Calculated properties

r2SCAN+rVV10 run on lecontite (NH4NaSO4·2H2O) finished: ΔE_f = -1.2 eV/atom
r2SCAN+U run on double perovskite La2MnCrO6 finished: ΔE_f = -3.1 eV/atom